Relaxed structures from a DFT study of Pd at the Σ11 (113)[1-10] symmetric tilt grain boundary in fcc Rh

They can include metastable forms and reference structures, such as a clean host or a free molecule. Learned potentials proposed many of the starting structures, and made any amorphous part.

A periodic cell (PdRh167), relaxed in r2SCAN with the first 21 atoms held:
168
Lattice="9.4061 4.4566 0 0 8.9132 0 0 0 27.7499" pbc="T T T"
Rh 1.344 3.24 0
Rh 4.031 3.24 0
Rh 6.719 3.24 0
Rh 0 7.696 0
Rh 2.687 7.696 0
Rh 5.375 7.696 0
Rh 8.062 7.696 0
Rh 0 1.211 1.266
Rh 1.344 5.667 1.266
Rh 4.031 5.668 1.266
Rh 6.719 5.668 1.266
Rh 2.687 10.124 1.266
Rh 5.375 10.124 1.266
Rh 8.062 10.124 1.266
Rh 0 1.211 26.484
Rh 1.344 5.667 26.484
Rh 4.031 5.668 26.484
Rh 6.719 5.668 26.484
Rh 2.687 10.124 26.484
Rh 5.375 10.124 26.484
Rh 8.062 10.124 26.484
Rh 2.686 3.649 2.325
Rh 5.373 3.649 2.324
Rh 1.342 8.106 2.325
Rh 4.029 8.106 2.325
Rh 6.717 8.106 2.325
Rh 9.405 8.106 2.325
Rh 8.061 12.563 2.325
Rh 1.343 1.628 3.507
Rh -0.001 6.084 3.506
Rh 2.687 6.084 3.506
Rh 5.375 6.084 3.506
Rh 8.062 6.084 3.507
Rh 4.031 10.541 3.506
Rh 6.718 10.541 3.507
Rh 1.343 4.051 4.645
Rh 4.03 4.051 4.645
Rh 6.717 4.051 4.644
Rh 2.687 8.507 4.644
Rh 5.375 8.508 4.645
Rh 8.062 8.508 4.644
Rh 9.404 12.964 4.645
Rh 2.686 2.026 5.79
Rh 1.342 6.482 5.789
Rh 4.029 6.482 5.789
Rh 6.717 6.483 5.79
Rh 9.404 6.483 5.79
Rh 5.373 10.94 5.79
Rh 8.06 10.94 5.79
Rh 2.687 4.458 6.936
Rh 5.374 4.457 6.936
Rh 8.063 4.458 6.938
Rh 1.343 8.914 6.934
Rh 4.03 8.914 6.934
Rh 6.716 8.915 6.938
Rh 9.405 8.914 6.936
Rh 1.344 2.433 8.082
Rh 4.031 2.433 8.083
Rh 0 6.889 8.079
Rh 2.688 6.888 8.08
Rh 5.375 6.889 8.079
Rh 8.062 6.89 8.082
Rh 6.719 11.347 8.082
Rh 1.342 4.864 9.225
Rh 4.031 4.864 9.225
Rh 6.718 4.865 9.226
Rh 9.404 4.865 9.227
Rh 2.687 9.32 9.223
Rh 5.375 9.322 9.227
Rh 8.062 9.322 9.226
Rh 2.686 2.831 10.373
Rh 5.375 2.834 10.367
Rh 1.343 7.287 10.363
Rh 4.029 7.287 10.363
Rh 6.715 7.286 10.368
Rh 9.403 7.29 10.367
Rh 8.064 11.742 10.368
Rh 1.335 0.808 11.526
Rh 0 5.268 11.546
Rh 2.687 5.266 11.546
Rh 5.374 5.268 11.546
Rh 8.062 5.269 11.545
Rh 4.04 9.721 11.526
Rh 6.719 9.725 11.545
Rh 1.335 3.262 12.607
Rh 4.036 3.263 12.607
Rh 6.719 3.25 12.609
Rh 0.002 7.711 12.608
Rh 2.686 7.686 12.603
Rh 5.369 7.711 12.608
Rh 8.058 7.707 12.608
Rh 1.334 5.677 13.874
Rh 4.036 5.677 13.874
Rh 6.719 5.678 13.873
Rh 9.379 5.677 13.874
Pd 2.685 10.11 13.874
Rh 5.397 10.134 13.874
Rh 8.056 10.134 13.874
Rh 1.335 3.262 15.142
Rh 4.036 3.262 15.143
Rh 6.719 3.25 15.141
Rh 0.002 7.711 15.142
Rh 2.685 7.686 15.147
Rh 5.369 7.711 15.142
Rh 8.058 7.707 15.141
Rh 1.335 0.809 16.223
Rh 0 5.269 16.203
Rh 2.687 5.267 16.202
Rh 5.375 5.269 16.202
Rh 8.062 5.27 16.204
Rh 4.04 9.723 16.222
Rh 6.719 9.726 16.203
Rh 2.687 2.831 17.375
Rh 5.376 2.834 17.382
Rh 1.344 7.287 17.386
Rh 4.03 7.287 17.386
Rh 6.715 7.286 17.381
Rh 9.404 7.29 17.382
Rh 8.064 11.743 17.381
Rh 1.343 4.863 18.524
Rh 4.031 4.863 18.524
Rh 6.718 4.864 18.524
Rh 9.405 4.864 18.523
Rh 2.687 9.318 18.527
Rh 5.375 9.321 18.523
Rh 8.062 9.32 18.524
Rh 1.344 2.434 19.667
Rh 4.031 2.434 19.667
Rh 0 6.89 19.67
Rh 2.688 6.889 19.669
Rh 5.375 6.89 19.67
Rh 8.062 6.891 19.667
Rh 6.719 11.348 19.668
Rh 2.687 4.458 20.814
Rh 5.375 4.458 20.814
Rh 8.063 4.458 20.812
Rh 1.343 8.914 20.815
Rh 4.031 8.914 20.815
Rh 6.717 8.915 20.811
Rh 9.405 8.914 20.814
Rh 2.686 2.026 21.959
Rh 1.342 6.481 21.961
Rh 4.03 6.481 21.961
Rh 6.718 6.482 21.959
Rh 9.405 6.482 21.959
Rh 5.373 10.939 21.96
Rh 8.06 10.939 21.959
Rh 1.343 4.052 23.105
Rh 4.03 4.052 23.105
Rh 6.717 4.052 23.106
Rh 2.687 8.509 23.105
Rh 5.375 8.509 23.105
Rh 8.062 8.509 23.105
Rh 9.405 12.966 23.105
Rh 1.343 1.628 24.244
Rh 2.687 6.084 24.244
Rh 5.374 6.084 24.244
Rh 8.062 6.084 24.243
Rh 4.03 10.541 24.244
Rh 6.718 10.541 24.244
Rh 9.405 10.541 24.244
Rh 2.686 3.648 25.425
Rh 5.373 3.648 25.426
Rh 1.342 8.105 25.425
Rh 4.029 8.105 25.425
Rh 6.717 8.105 25.425
Rh 9.404 8.105 25.426
Rh 8.06 12.561 25.425

A periodic cell (PdRh167), relaxed in r2SCAN with the first 21 atoms held:
168
Lattice="9.4061 4.4566 0 0 8.9132 0 0 0 27.7499" pbc="T T T"
Rh 1.344 3.24 0
Rh 4.031 3.24 0
Rh 6.719 3.24 0
Rh 0 7.696 0
Rh 2.687 7.696 0
Rh 5.375 7.696 0
Rh 8.062 7.696 0
Rh 0 1.211 1.266
Rh 1.344 5.667 1.266
Rh 4.031 5.668 1.266
Rh 6.719 5.668 1.266
Rh 2.687 10.124 1.266
Rh 5.375 10.124 1.266
Rh 8.062 10.124 1.266
Rh 0 1.211 26.484
Rh 1.344 5.667 26.484
Rh 4.031 5.668 26.484
Rh 6.719 5.668 26.484
Rh 2.687 10.124 26.484
Rh 5.375 10.124 26.484
Rh 8.062 10.124 26.484
Rh 2.686 3.649 2.325
Rh 5.373 3.649 2.325
Rh 1.342 8.106 2.325
Rh 4.03 8.106 2.325
Rh 6.717 8.106 2.326
Rh 9.405 8.106 2.325
Rh 8.061 12.563 2.325
Rh 1.343 1.628 3.506
Rh 0 6.084 3.506
Rh 2.687 6.084 3.506
Rh 5.374 6.085 3.506
Rh 8.061 6.085 3.507
Rh 4.032 10.541 3.506
Rh 6.719 10.541 3.506
Rh 1.343 4.051 4.645
Rh 4.031 4.052 4.645
Rh 6.717 4.051 4.644
Rh 2.687 8.507 4.644
Rh 5.375 8.508 4.644
Rh 8.062 8.508 4.645
Rh 9.405 12.964 4.644
Rh 2.686 2.026 5.788
Rh 1.342 6.483 5.79
Rh 4.03 6.482 5.79
Rh 6.719 6.484 5.793
Rh 9.405 6.482 5.788
Rh 5.372 10.94 5.793
Rh 8.06 10.939 5.79
Rh 0 4.458 6.936
Rh 2.686 4.458 6.936
Rh 5.375 4.459 6.936
Rh 8.063 4.458 6.933
Rh 1.343 8.914 6.934
Rh 4.03 8.914 6.934
Rh 6.717 8.915 6.936
Rh 1.344 2.432 8.082
Rh 4.032 2.433 8.081
Rh 0.001 6.889 8.08
Rh 2.688 6.889 8.08
Rh 5.374 6.891 8.079
Rh 8.062 6.89 8.081
Rh 6.72 11.348 8.079
Rh 0 0.408 9.224
Rh 1.343 4.866 9.235
Rh 4.034 4.866 9.226
Rh 6.721 4.862 9.228
Rh 2.687 9.321 9.224
Rh 5.372 9.319 9.228
Rh 8.059 9.322 9.225
Rh 2.696 2.831 10.348
Rh 9.395 7.288 10.347
Rh 5.377 2.831 10.364
Rh 1.343 7.291 10.368
Rh 4.031 7.288 10.367
Rh 6.715 7.288 10.364
Rh 8.061 11.745 10.367
Rh 1.344 0.791 11.533
Rh 2.7 5.285 11.535
Rh 5.379 5.268 11.547
Rh 8.069 5.274 11.55
Rh 4.025 9.731 11.549
Rh 6.715 9.724 11.547
Rh 9.394 9.741 11.535
Pd 1.343 3.251 12.627
Rh 4.047 3.251 12.607
Rh 6.716 3.252 12.609
Rh 2.691 7.707 12.612
Rh 5.375 7.708 12.609
Rh 8.044 7.707 12.607
Rh 9.401 12.164 12.612
Rh 1.341 5.704 13.89
Rh 4.026 5.671 13.87
Rh 6.716 5.673 13.875
Rh 9.402 5.657 13.888
Rh 2.688 10.114 13.888
Rh 5.372 10.129 13.875
Rh 8.063 10.127 13.87
Rh 4.027 3.243 15.139
Rh 6.715 3.244 15.141
Rh 2.691 7.703 15.145
Rh 5.375 7.7 15.142
Rh 8.063 7.7 15.139
Rh 9.398 12.159 15.145
Rh 1.342 3.242 15.177
Rh 1.344 0.806 16.203
Rh 0 5.267 16.2
Rh 2.688 5.267 16.2
Rh 5.375 5.264 16.2
Rh 8.06 5.263 16.204
Rh 4.034 9.72 16.204
Rh 6.719 9.721 16.2
Rh 2.69 2.828 17.387
Rh 5.375 2.829 17.383
Rh 1.343 7.284 17.384
Rh 4.033 7.284 17.385
Rh 6.717 7.286 17.383
Rh 9.402 7.284 17.387
Rh 8.059 11.741 17.385
Rh -0.001 0.402 18.525
Rh 1.343 4.861 18.523
Rh 4.031 4.861 18.523
Rh 6.718 4.861 18.523
Rh 2.687 9.316 18.525
Rh 5.374 9.318 18.523
Rh 8.061 9.317 18.523
Rh 1.344 2.43 19.668
Rh 4.031 2.431 19.667
Rh 0 6.887 19.668
Rh 2.688 6.887 19.667
Rh 5.376 6.887 19.668
Rh 8.063 6.888 19.667
Rh 6.718 11.344 19.669
Rh -0.001 4.456 20.814
Rh 2.687 4.455 20.814
Rh 5.374 4.455 20.814
Rh 8.061 4.455 20.814
Rh 1.343 8.912 20.815
Rh 4.031 8.912 20.814
Rh 6.718 8.912 20.814
Rh 2.686 2.023 21.96
Rh 1.342 6.48 21.96
Rh 4.029 6.48 21.96
Rh 6.716 6.48 21.961
Rh 9.404 6.48 21.96
Rh 5.374 10.936 21.961
Rh 8.061 10.936 21.96
Rh 1.343 4.051 23.104
Rh 4.03 4.051 23.105
Rh 6.718 4.051 23.105
Rh 2.687 8.507 23.105
Rh 5.374 8.507 23.105
Rh 8.061 8.507 23.105
Rh 9.405 12.964 23.105
Rh 1.343 1.627 24.244
Rh -0.001 6.083 24.244
Rh 2.686 6.083 24.244
Rh 5.374 6.083 24.245
Rh 8.062 6.083 24.244
Rh 4.03 10.54 24.244
Rh 6.718 10.54 24.245
Rh 2.686 3.648 25.425
Rh 5.373 3.647 25.425
Rh 1.342 8.104 25.426
Rh 4.029 8.104 25.425
Rh 6.717 8.104 25.425
Rh 9.404 8.104 25.425
Rh 8.06 12.561 25.425

A periodic cell (PdRh167), relaxed in r2SCAN with the first 21 atoms held:
168
Lattice="9.4061 4.4566 0 0 8.9132 0 0 0 27.7499" pbc="T T T"
Rh 1.344 3.24 0
Rh 4.031 3.24 0
Rh 6.719 3.24 0
Rh 0 7.696 0
Rh 2.687 7.696 0
Rh 5.375 7.696 0
Rh 8.062 7.696 0
Rh 0 1.211 1.266
Rh 1.344 5.667 1.266
Rh 4.031 5.668 1.266
Rh 6.719 5.668 1.266
Rh 2.687 10.124 1.266
Rh 5.375 10.124 1.266
Rh 8.062 10.124 1.266
Rh 0 1.211 26.484
Rh 1.344 5.667 26.484
Rh 4.031 5.668 26.484
Rh 6.719 5.668 26.484
Rh 2.687 10.124 26.484
Rh 5.375 10.124 26.484
Rh 8.062 10.124 26.484
Rh 2.686 3.649 2.325
Rh 5.373 3.649 2.324
Rh 1.342 8.106 2.325
Rh 4.03 8.106 2.325
Rh 6.717 8.106 2.325
Rh 9.405 8.106 2.325
Rh 8.06 12.563 2.325
Rh 1.343 1.628 3.506
Rh -0.001 6.084 3.506
Rh 2.687 6.084 3.506
Rh 5.375 6.084 3.506
Rh 8.062 6.085 3.506
Rh 4.031 10.541 3.506
Rh 6.718 10.541 3.506
Rh 1.343 4.051 4.645
Rh 4.031 4.05 4.644
Rh 6.72 4.051 4.647
Rh -0.001 8.506 4.643
Rh 2.687 8.506 4.643
Rh 5.373 8.508 4.647
Rh 8.062 8.507 4.644
Rh -0.001 2.026 5.79
Rh 2.685 2.026 5.79
Rh 1.342 6.481 5.789
Rh 4.029 6.482 5.789
Rh 6.717 6.483 5.79
Rh 5.374 10.939 5.79
Rh 8.061 10.938 5.789
Rh 0 4.456 6.935
Rh 2.687 4.456 6.935
Rh 5.374 4.458 6.934
Rh 8.062 4.457 6.936
Rh 1.343 8.912 6.932
Rh 4.031 8.914 6.936
Rh 6.719 8.915 6.934
Rh 1.344 2.432 8.087
Rh 4.034 2.433 8.081
Rh 0 6.888 8.08
Rh 2.688 6.888 8.08
Rh 5.374 6.886 8.083
Rh 8.06 6.889 8.081
Rh 6.72 11.343 8.083
Rh 1.343 4.866 9.227
Rh 4.031 4.862 9.227
Rh 6.717 4.863 9.226
Rh 9.396 4.861 9.21
Rh 2.696 9.318 9.21
Rh 5.376 9.32 9.226
Rh 8.062 9.319 9.227
Rh 2.695 2.843 10.361
Rh 5.376 2.83 10.366
Rh 1.343 7.273 10.365
Rh 4.026 7.291 10.368
Rh 6.716 7.287 10.366
Rh 9.396 7.299 10.361
Rh 8.065 11.748 10.368
Pd 1.344 0.814 11.547
Rh 2.694 5.265 11.546
Rh 5.376 5.265 11.549
Rh 6.718 9.721 11.549
Rh 9.399 9.722 11.546
Rh 8.043 5.263 11.55
Rh 4.051 9.72 11.55
Rh 4.026 3.241 12.608
Rh 6.715 3.246 12.612
Rh 1.343 3.273 12.619
Rh 2.698 7.687 12.618
Rh 5.377 7.703 12.612
Rh 8.065 7.697 12.609
Rh 9.393 12.144 12.618
Rh 1.342 5.67 13.874
Rh 4.025 5.679 13.877
Rh 6.716 5.674 13.877
Rh 9.393 5.677 13.897
Rh 2.695 10.134 13.898
Rh 5.373 10.131 13.877
Rh 8.064 10.136 13.878
Rh 1.341 3.242 15.143
Rh 6.717 3.249 15.143
Rh 4.031 3.254 15.142
Rh -0.001 7.709 15.144
Rh 2.684 7.709 15.144
Rh 5.372 7.705 15.143
Rh 8.059 7.711 15.142
Rh 1.344 0.811 16.206
Rh 0 5.268 16.204
Rh 2.687 5.268 16.204
Rh 5.374 5.268 16.202
Rh 8.062 5.269 16.206
Rh 4.032 9.726 16.205
Rh 6.72 9.725 16.202
Rh 2.687 2.832 17.384
Rh 5.374 2.833 17.383
Rh 1.343 7.287 17.384
Rh 4.03 7.287 17.384
Rh 6.718 7.289 17.383
Rh 9.405 7.288 17.385
Rh 8.061 11.744 17.384
Rh -0.001 0.407 18.525
Rh 1.343 4.864 18.524
Rh 4.03 4.864 18.524
Rh 6.719 4.864 18.521
Rh 2.687 9.32 18.525
Rh 5.373 9.321 18.521
Rh 8.062 9.321 18.524
Rh 1.344 2.434 19.668
Rh 4.032 2.434 19.669
Rh 0 6.89 19.669
Rh 2.688 6.89 19.669
Rh 5.375 6.891 19.668
Rh 8.062 6.891 19.669
Rh 6.718 11.347 19.668
Rh 2.687 4.458 20.814
Rh 5.373 4.458 20.815
Rh 8.061 4.458 20.814
Rh 1.343 8.914 20.815
Rh 4.031 8.914 20.814
Rh 6.718 8.915 20.814
Rh 9.405 8.914 20.814
Rh 2.686 2.025 21.96
Rh 1.342 6.482 21.96
Rh 4.03 6.482 21.96
Rh 6.717 6.482 21.96
Rh 9.404 6.482 21.96
Rh 5.373 10.938 21.96
Rh 8.06 10.939 21.96
Rh 1.343 4.052 23.105
Rh 4.03 4.052 23.105
Rh 6.718 4.052 23.105
Rh 2.686 8.509 23.105
Rh 5.374 8.509 23.105
Rh 8.062 8.509 23.105
Rh 9.405 12.965 23.105
Rh 1.343 1.628 24.244
Rh -0.001 6.084 24.244
Rh 2.687 6.084 24.244
Rh 5.374 6.084 24.244
Rh 8.062 6.084 24.244
Rh 4.03 10.541 24.244
Rh 6.718 10.541 24.244
Rh 2.686 3.648 25.425
Rh 5.373 3.648 25.425
Rh 1.342 8.105 25.425
Rh 4.029 8.105 25.425
Rh 6.717 8.105 25.425
Rh 9.404 8.105 25.425
Rh 8.06 12.561 25.425

A periodic cell (PdRh167), relaxed in r2SCAN with the first 21 atoms held:
168
Lattice="9.4061 4.4566 0 0 8.9132 0 0 0 27.7499" pbc="T T T"
Rh 1.344 3.24 0
Rh 4.031 3.24 0
Rh 6.719 3.24 0
Rh 0 7.696 0
Rh 2.687 7.696 0
Rh 5.375 7.696 0
Rh 8.062 7.696 0
Rh 0 1.211 1.266
Rh 1.344 5.667 1.266
Rh 4.031 5.668 1.266
Rh 6.719 5.668 1.266
Rh 2.687 10.124 1.266
Rh 5.375 10.124 1.266
Rh 8.062 10.124 1.266
Rh 0 1.211 26.484
Rh 1.344 5.667 26.484
Rh 4.031 5.668 26.484
Rh 6.719 5.668 26.484
Rh 2.687 10.124 26.484
Rh 5.375 10.124 26.484
Rh 8.062 10.124 26.484
Rh 2.686 3.651 2.325
Rh 5.373 3.651 2.325
Rh 1.342 8.107 2.325
Rh 4.029 8.107 2.325
Rh 6.717 8.108 2.326
Rh 9.404 8.108 2.325
Rh 8.06 12.564 2.326
Rh 1.343 1.63 3.505
Rh 2.687 6.087 3.506
Rh 5.375 6.087 3.506
Rh 8.064 6.088 3.509
Rh 4.03 10.543 3.505
Rh 6.715 10.544 3.509
Rh 9.405 10.543 3.506
Rh 1.343 4.055 4.645
Rh 4.029 4.055 4.645
Rh 6.718 4.055 4.644
Rh 2.686 8.51 4.643
Rh 5.373 8.511 4.643
Rh 8.06 8.512 4.645
Rh 9.405 12.968 4.643
Rh 2.685 2.029 5.786
Rh 1.341 6.486 5.789
Rh 4.029 6.486 5.789
Rh 6.716 6.489 5.79
Rh 9.403 6.487 5.792
Rh 5.373 10.944 5.791
Rh 8.06 10.945 5.79
Rh 2.686 4.463 6.942
Rh 5.376 4.464 6.935
Rh 8.063 4.461 6.938
Rh 1.342 8.919 6.933
Rh 4.03 8.918 6.933
Rh 6.715 8.918 6.938
Rh 9.401 8.921 6.935
Rh 1.332 2.435 8.064
Rh 4.041 2.435 8.064
Rh -0.001 6.895 8.083
Rh 2.686 6.898 8.083
Rh 5.374 6.895 8.083
Rh 8.06 6.897 8.082
Rh 6.719 11.353 8.082
Rh 0.003 0.42 9.23
Rh 1.331 4.885 9.22
Rh 4.04 4.885 9.22
Rh 6.719 4.873 9.228
Rh 2.685 9.308 9.22
Rh 5.368 9.333 9.23
Rh 8.058 9.33 9.228
Pd 2.685 2.839 10.358
Rh 5.395 2.838 10.37
Rh 1.336 7.295 10.368
Rh 4.033 7.295 10.369
Rh 6.717 7.296 10.369
Rh 9.38 7.295 10.369
Rh 8.059 11.752 10.369
Rh 0.003 5.268 11.55
Rh 5.369 5.269 11.55
Rh 1.332 0.806 11.559
Rh 2.686 5.287 11.559
Rh 8.058 5.275 11.552
Rh 4.04 9.72 11.559
Rh 6.72 9.731 11.552
Rh 1.342 3.261 12.627
Rh 4.027 3.261 12.627
Rh 6.717 3.257 12.616
Rh 2.684 7.712 12.61
Rh 5.372 7.714 12.612
Rh 8.058 7.714 12.616
Rh 9.403 12.171 12.612
Rh 1.34 5.686 13.88
Rh 4.027 5.686 13.88
Rh 6.713 5.686 13.874
Rh 9.4 5.684 13.879
Rh 2.683 10.139 13.871
Rh 5.373 10.14 13.879
Rh 8.06 10.143 13.874
Rh 1.338 3.255 15.146
Rh 4.03 3.255 15.147
Rh 6.715 3.256 15.145
Rh 2.684 7.713 15.142
Rh 5.372 7.713 15.144
Rh 8.059 7.712 15.145
Rh 9.401 12.169 15.144
Rh 1.341 0.818 16.203
Rh 2.686 5.277 16.203
Rh 5.374 5.275 16.204
Rh 8.06 5.275 16.203
Rh 4.03 9.732 16.203
Rh 6.717 9.731 16.203
Rh 9.404 9.732 16.204
Rh 2.685 2.84 17.377
Rh 5.373 2.838 17.386
Rh 1.341 7.295 17.383
Rh 4.029 7.295 17.383
Rh 6.716 7.295 17.384
Rh 9.403 7.294 17.386
Rh 8.06 11.751 17.384
Rh 1.342 4.869 18.523
Rh 4.029 4.869 18.523
Rh 6.717 4.869 18.524
Rh 9.404 4.869 18.524
Rh 2.685 9.327 18.523
Rh 5.373 9.326 18.524
Rh 8.06 9.326 18.524
Rh 1.343 2.439 19.668
Rh 4.03 2.439 19.668
Rh 2.686 6.896 19.667
Rh 5.373 6.896 19.668
Rh 8.061 6.895 19.669
Rh 6.718 11.352 19.669
Rh 9.405 11.352 19.668
Rh 2.686 4.463 20.814
Rh 5.373 4.462 20.814
Rh 8.061 4.462 20.814
Rh 1.342 8.919 20.814
Rh 4.029 8.919 20.814
Rh 6.716 8.919 20.814
Rh 9.404 8.919 20.814
Rh 2.685 2.029 21.96
Rh 1.341 6.486 21.96
Rh 4.028 6.486 21.96
Rh 6.716 6.486 21.96
Rh 9.403 6.485 21.961
Rh 5.372 10.942 21.961
Rh 8.06 10.942 21.96
Rh 1.342 4.055 23.104
Rh 4.029 4.055 23.105
Rh 6.717 4.055 23.105
Rh 2.686 8.512 23.105
Rh 5.373 8.512 23.105
Rh 8.061 8.512 23.105
Rh 9.405 12.968 23.105
Rh 1.342 1.63 24.244
Rh 2.686 6.087 24.244
Rh 5.373 6.086 24.244
Rh 8.061 6.086 24.244
Rh 4.03 10.543 24.244
Rh 6.717 10.543 24.244
Rh 9.405 10.543 24.244
Rh 2.685 3.649 25.425
Rh 5.373 3.649 25.425
Rh 1.341 8.106 25.425
Rh 4.029 8.106 25.425
Rh 6.716 8.106 25.425
Rh 9.404 8.106 25.425
Rh 8.06 12.562 25.425

A slab (PdRh167), relaxed in r2SCAN with the first 21 atoms held:
168
Lattice="9.4061 4.4566 0 0 8.9132 0 0 0 39.15" pbc="T T F"
Rh 1.341 5.662 18.885
Rh 4.028 5.662 18.885
Rh 6.716 5.662 18.885
Rh 9.403 5.662 18.885
Rh 2.685 10.119 18.885
Rh 5.372 10.119 18.885
Rh 8.059 10.119 18.885
Rh 1.341 3.236 20.149
Rh 4.028 3.236 20.149
Rh 6.716 3.236 20.149
Rh 2.685 7.693 20.149
Rh 5.372 7.693 20.149
Rh 8.059 7.693 20.149
Rh 9.403 12.149 20.149
Rh 1.341 5.663 21.413
Rh 4.028 5.664 21.413
Rh 6.716 5.664 21.413
Rh 9.403 5.664 21.413
Rh 2.685 10.12 21.413
Rh 5.372 10.12 21.413
Rh 8.059 10.12 21.413
Pd 2.683 10.125 6.353
Rh 1.332 5.696 6.47
Rh 4.035 5.697 6.47
Rh 6.709 5.703 6.481
Rh 9.368 5.702 6.475
Rh 5.404 10.16 6.475
Rh 8.064 10.16 6.481
Rh 6.725 3.259 7.443
Rh 0.004 7.718 7.448
Rh 5.365 7.718 7.448
Rh 8.05 7.715 7.443
Rh 1.322 3.258 7.464
Rh 4.047 3.258 7.464
Rh 2.684 7.681 7.478
Rh 1.344 0.791 8.644
Rh 0.003 5.245 8.649
Rh 2.684 5.243 8.639
Rh 5.365 5.246 8.649
Rh 8.062 5.247 8.646
Rh 4.024 9.704 8.644
Rh 6.712 9.704 8.646
Rh 2.684 2.833 9.766
Rh 5.373 2.832 9.777
Rh 1.34 7.291 9.781
Rh 4.028 7.291 9.781
Rh 6.713 7.286 9.778
Rh 9.401 7.288 9.777
Rh 8.061 11.743 9.778
Rh 1.342 4.86 10.916
Rh 4.027 4.86 10.916
Rh 6.714 4.864 10.912
Rh 9.404 4.863 10.91
Rh 2.684 9.32 10.91
Rh 5.37 9.32 10.91
Rh 8.06 9.321 10.912
Rh 1.34 2.432 12.053
Rh 4.026 2.432 12.053
Rh 2.683 6.888 12.054
Rh 5.37 6.888 12.055
Rh 8.057 6.89 12.051
Rh 6.715 11.346 12.051
Rh 9.403 11.344 12.055
Rh 2.683 4.457 13.219
Rh 5.371 4.456 13.218
Rh 8.062 4.458 13.211
Rh 1.341 8.913 13.217
Rh 4.025 8.914 13.216
Rh 6.71 8.915 13.21
Rh 9.401 8.913 13.218
Rh 2.683 2.025 14.351
Rh 1.339 6.481 14.353
Rh 4.027 6.481 14.353
Rh 6.715 6.482 14.352
Rh 9.401 6.482 14.351
Rh 5.37 10.939 14.351
Rh 8.057 10.939 14.351
Rh 1.339 4.047 15.505
Rh 4.027 4.047 15.505
Rh 6.715 4.048 15.504
Rh 2.683 8.504 15.504
Rh 5.371 8.504 15.503
Rh 8.058 8.504 15.503
Rh 9.402 12.961 15.504
Rh 1.34 1.623 16.642
Rh 2.684 6.079 16.642
Rh 5.372 6.079 16.642
Rh 8.059 6.08 16.641
Rh 4.027 10.536 16.642
Rh 6.715 10.536 16.641
Rh 9.402 10.536 16.642
Rh 2.684 3.644 17.821
Rh 5.371 3.643 17.823
Rh 1.34 8.1 17.821
Rh 4.027 8.1 17.821
Rh 6.715 8.1 17.821
Rh 9.402 8.1 17.823
Rh 8.059 12.557 17.821
Rh 2.683 3.645 22.473
Rh 5.371 3.645 22.473
Rh 1.34 8.102 22.473
Rh 4.027 8.102 22.473
Rh 6.715 8.102 22.473
Rh 9.402 8.102 22.473
Rh 8.058 12.559 22.473
Rh 1.34 1.626 23.655
Rh 2.684 6.082 23.655
Rh 5.371 6.082 23.655
Rh 8.059 6.082 23.655
Rh 4.027 10.539 23.656
Rh 6.715 10.539 23.655
Rh 9.402 10.539 23.655
Rh 1.34 4.052 24.797
Rh 4.027 4.052 24.797
Rh 6.715 4.052 24.797
Rh 2.684 8.509 24.797
Rh 5.371 8.509 24.797
Rh 8.059 8.509 24.797
Rh 9.402 12.965 24.797
Rh 2.683 2.028 25.935
Rh 1.339 6.484 25.935
Rh 4.027 6.484 25.936
Rh 6.714 6.484 25.935
Rh 9.402 6.484 25.935
Rh 5.371 10.941 25.936
Rh 8.058 10.941 25.935
Rh 2.683 4.46 27.096
Rh 5.371 4.46 27.096
Rh 8.058 4.46 27.096
Rh 1.34 8.916 27.096
Rh 4.027 8.916 27.096
Rh 6.715 8.916 27.096
Rh 9.402 8.916 27.096
Rh 1.341 2.435 28.241
Rh 4.028 2.435 28.241
Rh 2.684 6.892 28.241
Rh 5.372 6.892 28.241
Rh 8.059 6.892 28.241
Rh 6.716 11.348 28.241
Rh 9.403 11.348 28.241
Rh 1.34 4.863 29.371
Rh 4.028 4.863 29.371
Rh 6.715 4.863 29.371
Rh 9.403 4.863 29.371
Rh 2.684 9.32 29.371
Rh 5.372 9.32 29.371
Rh 8.059 9.32 29.371
Rh 2.684 2.818 30.505
Rh 5.372 2.818 30.505
Rh 1.34 7.275 30.505
Rh 4.028 7.275 30.505
Rh 6.715 7.275 30.505
Rh 9.403 7.275 30.505
Rh 8.059 11.732 30.505
Rh 1.341 0.825 31.709
Rh 2.685 5.282 31.709
Rh 5.372 5.282 31.709
Rh 8.06 5.282 31.709
Rh 4.029 9.739 31.709
Rh 6.716 9.739 31.709
Rh 9.404 9.739 31.709
Rh 1.34 3.272 32.673
Rh 4.027 3.272 32.673
Rh 6.715 3.272 32.673
Rh 2.683 7.728 32.673
Rh 5.371 7.728 32.673
Rh 8.058 7.728 32.673
Rh 9.402 12.185 32.673
